formula; system; functional; remark; result
hydroxylated (101) surface of α-cristobalite SiO2, 4.9 OH nm⁻², all single silanols; "reaction O-WCl4* + SiH4 → O-WHCl3* + SiH3Cl (ligand swap with a co-reactant; following O-H* + WCl5 → O-WCl4* + HCl; the grafted W is bonded to one O and one OH of the surface), cell cross-section 1.63 nm² parallel to the surface"; r2SCAN+rVV10; -; "ΔZPE‡ (transition state minus adsorbed state) 0.01 eV; zero-point vibrational energy (ZPVE) correction to the TS energy, relative to the separated reactants 0.05 eV; ΔE_ZPE of adsorption, prior to reaction 0.04 eV; zero-point energy correction to the reaction energy from the separated reactants to the separated products 0.01 eV"
Si(001)-(2×1):H with non-rebonded SB steps; "reaction BH3(g) + H* → BH2* + H2(g) (exchange with a surface group; the two bonds swap partners) at a surface Si atom at a step's edge, cell cross-section 4.73 nm² parallel to the surface"; r2SCAN+rVV10; the saddle covers only a later part of the step; "ΔZPE‡ (transition state minus adsorbed state) -0.13 eV; zero-point vibrational energy (ZPVE) correction to the TS energy, relative to the separated reactants 0.00 eV"